A Si atom (bonded to 4 O at 1.53 to 1.69 Å; 1.5 Å from the defect's centre; 8.0 Å into the amorphous SiO2 from the interface) at an O dangling bond (backed by one Si) (charge -1; 7.5 Å into the amorphous SiO2 from the interface) in a stack of model structure 4 for the SiO2-on-Si(001) system was studied in HSE06 ΔSCF (remark: atoms' shifts narrowly missed their lab check; one small model of the interface; the frozen core made Si's shifts 12% too large in test molecules; includes this model's interface dipole), where its ΔEB(Si 2p) referenced to the mean EB inside the Si without the defect equals 0.90 eV.
A C atom (bonded to H, C and 2 Co) of intact adsorbed dicobalt hexacarbonyl tert-butylacetylene on bare Rh(111) (coverage 1.01 per nm²) was studied in r2SCAN on r2SCAN+rVV10 geometries (remark: at best metastable, as a reacted form is lower), where its Bader charge on C in the ground state equals -0.33 e, its Bader charge on C in the core-hole state, including the charge of the hole equals -1.24 e and its ΔN_Bader of the adsorbate (core-hole state minus ground state, overestimates charge transfer) equals 0.95.
the gas-phase reaction Hf(NMe2)3(OEt) → Hf(NMe2)2(OEt) + NMe2 was studied in ωB97M-V//PBE0-D3(BJ) (remark: not checked against measurements), where its bond dissociation enthalpy at 298 K equals 390.0 kJ mol⁻¹, its G(products) − G(reactants) at 298 K and 1 bar equals 336 kJ mol⁻¹, its G(products) − G(reactants) at 500 K and 1 bar equals 297 kJ mol⁻¹ and its G(products) − G(reactants) at 700 K and 1 bar equals 260 kJ mol⁻¹.
The reaction Hf(NMe2)4 → C8H23HfN4* + H* (by C-H scission; Hf(NMe2)4 = tetrakis(dimethylamido)hafnium) at a full inhibitor layer of (dimethylamino)dimethyl(octyl)silane (bound by SiMe2(nOct)(NMe2) → SiC12H28N* + ½ H2; 1.3 per nm²) on clean Cu(111) (1.48 nm² cell) was studied in rev-vdW-DF2//r2SCAN+rVV10 (remark: not checked against measurements; an unconfirmed saddle; the inhibitors move aside, over an unknown barrier), where its saddle-point energy relative to the isolated reactants equals 0.64 eV and its activation energy Ea referenced to the adsorbed state equals 1.32 eV.
La-doped wurtzite Al0.75Sc0.25N with La on 16.7% of cation sites ((0001) film at -2% biaxial strain, one quasi-random Al28Sc12La8N48 cell, lowest unconstrained path found for polarization reversal in 48 formula units) was studied in r2SCAN+rVV10, where its VTS per cation equals 25.39 Å3, its c/a (TS) equals 1.637 and its calculated energy gap (at the transition state) equals 2.57 eV.
Within transition-state theory on rev-vdW-DF2//r2SCAN+rVV10, the reaction [C6H15O3Si]* + MoO2Cl2 → Cl* + [C6H15O3Si]MoO2Cl* at a full inhibitor layer of trimethoxy(propyl)silane (bound by Si(nPr)(OMe)3 → SiC6H15O3* + ½ H2; 1.8 per nm²) on clean Pt(111) (1.67 nm² cell, gas at 10 Pa) (remark: not checked against measurements; from a constrained structure, not a true saddle; the top may be a constrained point on the way into the layer; with estimated vibrations) is found to have a lg(k/s⁻¹) for the reaction starting from the adsorbed state, 400 °C of 10.2.
Within LAK on r2SCAN geometries, an O atom (bonded to 3 In and 1 Ga at 1.90 to 2.27 Å) in amorphous indium gallium zinc oxide with an atomic ratio of In:Ga:Zn = 10:1:1 (defect-free, quenched sample 3) (remark: such values missed their lab check; a learned potential made the glass) is found to have a ¹⁷O QCC (C_Q) of -2.56 MHz.
Within r2SCAN+rVV10, MoO2Cl2 adsorbed on a full inhibitor layer of methanesulfonic acid (bound by MeSO3H + OH* → CH3SO3* + H2O; 3.4 per nm²) on amorphous SiO2 with 4.1 OH per nm² (1.45 nm² cell) (remark: not checked against measurements; one patch of a glass that a learned potential made; the slab has a lower form) is found to have a molecular adsorption energy (negative if bound) of -0.63 eV.
Within r2SCAN, Mg-site In (In_Mg) in magnesium aluminate spinel [Fd-3m] is found to have a net atomic charge of In from Bader analysis, defect charge state +1 of 1.93 e, a net atomic charge of In from Bader analysis, defect charge state 0 of 1.43 e and a net atomic charge of In from Bader analysis, defect charge state -1 of 0.91 e.
gaseous GaH2Me was studied in PBE0-D3(BJ), where its Ga-H bond distance, center to ligand equals 1.560 angstrom, its Ga-C bond distance, center to ligand equals 1.954 angstrom, its IAO atomic charge at the Ga center equals 0.64 e and its Q_Bader of the central Ga equals 1.22 e.
Within r2SCAN, an O atom (bonded to 1 In, 1 Ga and 2 Zn; 3.73 Å from the defect) at an O vacancy holding two H (charge +2; as one H on metal and a hydroxyl; the missing O was bonded to 2 In and 1 Zn; nearest metals In at 2.0 Å, Zn at 2.5 Å, Zn at 2.8 Å, Zn at 3.7 Å and Ga at 4.0 Å) in reduced-density amorphous InGaZnO4 (ρ = 4.75 g cm⁻³) (remark: such values missed their lab check; a learned potential made the glass; includes a lasting rearrangement of the glass) is found to have a ¹⁷O QCC (C_Q) of 3.74 MHz and a ηQ of 0.69.
Within r2SCAN-D4//ωB97X-D3(BJ), the dipolar dissociation (DD) channel e⁻ + Al(OH)3 → [OH]⁻ + [Al(OH)2]⁺ + e⁻ (gas phase) (remark: not checked against measurements; a structure keeps a stray imaginary mode) is found to have a thermochemical threshold at 0 K of 11.09 eV.
the gas-phase reaction La(SMe)3 → La(SMe)2 + SMe was studied in PBE0-D3(BJ) (remark: not checked against measurements), where its bond dissociation enthalpy at 298 K equals 372.0 kJ mol⁻¹ and its reaction entropy ΔSr (298 K, 1 bar) equals 181 J/(mol K).
the gas-phase reaction InCl3 + NH3 → InCl2(NH2) + HCl was studied in ωB97M(2)//PBE0-D3(BJ) (remark: not checked against measurements), where its 298 K reaction enthalpy equals 85.4 kJ mol⁻¹.
Within HSE06 on r2SCAN+rVV10 geometries, an unsupported (001) nanosheet comprising 6 cationic layers of t-HfO2 (P42/nmc) (indexed on a 3.6 × 3.6 × 5.2 Å cell, with 2 NH3 taken up on each face per 25 Å² cell) (remark: not checked against measurements; it may have no barrier to the lower form; sensitive to the arrangement of H; only metastable) is found to have an absolute difference in E_vac between the top and bottom surfaces of 0.01 eV and an IE shift vs. bare film (from bulk Ev, avg. of both faces) of -3.76 eV.
The Co interstitial (Co_i) in hawleyite (cadmium sulfide) (with the pure elements as reservoirs) was studied in r2SCAN with HSE06 band edges (remark: a lower state may be missing; not checked against measurements), where its formation energy with the Fermi level at midgap equals 0.93 eV and its energetically most favorable charge state, Fermi level halfway between VBM and CBM equals 2 e.
Within r2SCAN, the pure-edge Lomer dislocation with b = a/2⟨110⟩ in cadmium telluride (CdTe) [F-43m] (Burgers vector 1/2⟨110⟩, line along ⟨110⟩, glide plane (001), lowest core structure found, dipole array with cores 23 Å apart) (remark: not checked against measurements; the crystal between the cell's cores is strongly sheared) is found to have a pre-logarithmic factor of the dislocation elastic energy of 0.250 eV/Å and a ΔV/L, averaged over the Cd and Te cores of 2.6 Å³/Å.
Within RPBE//r2SCAN+rVV10, the reaction Ge2H6(g) → GeH3* + GeH3* (dissociative adsorption) at the two atoms of one dimer (bare Ge and bare Ge) on (001)-(2×1) surface of Si0.5Ge0.5 strained to silicon (−2.0%), hydrogen-terminated away from the reaction site (2.36 nm² cell) (remark: r2SCAN+rVV10 missed its lab check on barriers; one random arrangement of the alloy; other bonds change too; the product isn't quite the equation's) is found to have a barrier for the reverse reaction of 1.03 eV.
the reaction SiBrI* → SiI* + Br* on Si-terminated tetragonal MoSi2(112) was studied in harmonic transition-state theory on optB88-vdW//rev-vdW-DF2 (remark: the same calculation in rev-vdW-DF2 missed its lab check on barriers; the surface itself rearranges), where its log10(k_rev/s⁻¹) at 300 °C, per site at unit coverages equals 8.3.
tetragonal P42/nmc ZrO2 with Gd substituting 12.5% of the cation sites and charge-compensating vacancies on 3.12% of the O sites (clamped to the polar phase's (111) plane at -2% biaxial strain, in its own lowest orientation, one quasi-random Zr28Gd4O62 cell) was studied in r2SCAN (remark: the same calculation in r2SCAN+rVV10 missed its lab check; the tetragonal cell is distorted, and is tetragonal only on average), where its mean static k value at fixed strain equals 35.7, its static εzz at fixed strain, z along the film normal and the fourfold axis at about 55° to z equals 42.5, its smallest eigenvalue of the static εr tensor at zero strain change equals 26.6, its intermediate principal static κ at fixed strain equals 34.6 and its largest principal static εr at constant strain equals 45.7.
Within r2SCAN, decohesion between adjacent (100) planes in lead sulfide (PbS) [Fm-3m] (cut between atomic planes 2.99 Å apart, with Pb and S outermost on both sides) is found to have a broken-bond density of 11.2 per nm² and a longitudinal modulus along the plane normal of 138 GPa.
an unsupported 6-cation-layer (010) slab cleaved from ferroelectric o-Hf0.5Zr0.5O2 (Pca21) (polar axis c, Hf and Zr in alternate planes, with 2 × (O added as a peroxide) on each face per 27 Å² cell) was studied in r2SCAN+rVV10 (remark: not checked against measurements), where its cation layer 1–2 spacing (surface layer = 1, avg. of both sides) equals 2.351 angstrom, its cation layer 2–3 spacing (surface layer = 1, avg. of both sides) equals 2.693 angstrom and its cation layer 3–4 spacing (surface layer = 1, avg. of both sides) equals 2.341 angstrom.
Within optB88-vdW//rev-vdW-DF2, the surface reaction CH2C(CH)N* + O* ⟶ CHC(CH)N* + OH* on the Mo(111) slab (remark: not checked against measurements) is found to have a reaction energy E_rxn, non-interacting separate adsorbates of 0.43 eV.
Within r2SCAN with semicore states, an In atom (bonded to 6 O at 2.11 to 2.34 Å) in amorphous indium gallium zinc oxide with an atomic ratio of In:Ga:Zn = 3:2:1 (defect-free, quenched sample 1) (remark: such values missed their lab check, which had only other elements; a learned potential made the glass) is found to have a ¹¹⁵In C_Q of -77 MHz.